DFT results

InTi [P4/mmm], in the TiAl lattice by optB88-vdW => product of resistivity and electron mean free path in the ab plane 9.212 10⁻¹⁶ Ω m², ρ0 × λ (∥ c) 15.17 10⁻¹⁶ Ω m²
Rh2SrGeP [I4mm] by DFT (PBEsol) => product of resistivity and electron mean free path in the ab plane 18.66 10⁻¹⁶ Ω m², ρ0 × λ (∥ c) 14.40 10⁻¹⁶ Ω m², Poisson's ratio (Voigt–Reuss–Hill average) 0.236, polycrystalline P-wave velocity 4.705 km/s, vt (polycrystal) 2.765 km/s, Debye temperature derived from elastic moduli 350.8 K